DFT results

[r²SCAN+rVV10] rhombohedral LiZr6BCl12 (R-3), neutral chlorine vacancy defect, Cl-rich: formation energy E_f = 4.55 eV
[r2SCAN] orthorhombic WIr (Pnma), (100) surface plane: work function Φ = 4.75 eV
[r2SCAN] rhombohedral LaAg13Al12O26 (R-3): calculated VBM–CBM gap = 1.80 eV
[r2SCAN] orthorhombic Ca2In2O5 (Pnma), (001) surface plane: surface energy γ = 1.13 J m-2
[r²SCAN+rVV10] Hg3Cd8MoTe8Se4 (Cm), (001) surface: surface energy γ = 0.37 J m-2
[r2SCAN] orthorhombic ordered LaY2Ni2CuSi5Se0.25S0.75 (Pmm2): shear modulus G = 64 GPa, E = 160 GPa
[HSEsol] Li4Sr2LuAlSiN6 (Cm): calculated VBM–CBM gap = 3.51 eV
[r2SCAN] rhombohedral Pd12Ag6Tl (R-3), (32-51) surface plane: work function Φ = 4.88 eV